Simulation summary

## S substitution for Ni at the (111) TB in MnP-type NiSi, 1.14 nm² per solute atom
r²SCAN results
remark: not checked against measurements
impurity segregation energy at the most favourable site with respect to a substitutional lattice site in bulk NiSi (negative = exothermic): -1.69 eV